Simulation summary

SrCdF4 (P4/mmm, no. 123) by vdW-DF (remark: doubtful: the cell and its end members may not have kept one structure) => energy relative to the composition-weighted average of CdF2 and SrF2 in their Fm-3m forms 19.04 meV per atom